Computed values

Crystal & Symmetry & Case & Functional & Remark & Lowest optical phonon at the zone centre (negative if imaginary) [cm⁻¹] \\
\hline
hexagonal MoSe$_{4}$Zr & P$\bar{6}$m2 & under biaxial strain of +1% in the (0001) plane & GFN1-xTB (tight binding) & doubtful: it relaxed to a cell whose proportions differ from the given one's by over 8% & 12.25 \\
AsIn & - & [111] axis strained uniaxially by -1.5% & GGA-PBE & - & 202.8 \\